DFT results

Task: estimate the GGA-PBEsol result for PtAu (space group P4/mmm).
Answer: alloy formation energy referenced to the Fm3̄m phases of gold and platinum 78.43 meV atom⁻¹

Q: What does GGA-PBEsol give for AuPt₃ (space group Pm3̄m, cubic) (remark: doubtful: it includes the strain energy of another functional's geometry)?
A: The alloy formation energy referenced to the Fm3̄m phases of gold and platinum is 56.94 meV atom⁻¹.